{"compound": "bare β-Si3N4(10-10)", "system": "surface N atom (bonded to 3 Si; 2.0 Å below the adsorbate-free surface's top heavy atom) beside reacted GaMe3 (split into CH3Ga (on N) and 2 × CH3 (on Si)), coverage 0.76 per nm²", "method": "r2SCAN+rVV10", "remark": "other products may be lower", "minimum N–Si bond length [Å]": 1.73, "d_max(N–Si) [Å]": 1.74}